First-principles data

Crystal	Case	Method	Remark	Relaxation volume ΔV_rel [Å3]	Slope of the defect formation energy versus biaxial strain in the (001) plane (tensile positive) [meV/%]	Slope of defect formation energy vs. axial tensile strain, uniaxial stress in the [100] direction [meV/%]
CaF2-type NiSi2	Co-for-Ni substitution	RPBE	not checked against measurements	-3.5	17	5